DFT results

Compound & System & Functional & Remark & ²⁹Si Fermi contact term [MHz] & Anisotropic part b of the silicon-29 hyperfine interaction (where A∥ = a + 2b) [MHz] \\
\hline
4H-carborundum & complex formed by substitutional Be on the Si site and substitutional Sc on the Si site, 4H polytype, charge 0, spin 1/2, on the quasi-cubic site of Si and the quasi-cubic site of Si, about C1 symmetry, nucleus: Si with 4 C at 1.85 to 1.90 Å, 4.01 Å from the atom with the most spin, mean of 2 alike & PBEsol on HSE06 geometries & the isotropic part lacks core polarization & -13.0 & -1.54 \\
diamond cubic elemental silicon & complex formed by S at a substitutional site and Zn at a substitutional site, charge +1, spin 1/2, about Cs symmetry, nucleus: Si with 3 Si at 2.32 to 2.36 Å and 1 Zn at 2.41 Å, with the most spin, mean of 2 alike & HSE06 & probably depends on the cell's size; the isotropic part lacks core polarization & -54.7 & -21.5 \\